We ran r²SCAN+rVV10 on the MgSc3In2(110) surface (P4/mmm) (10.0 Å film) and found that its workfunction is 4.2 eV.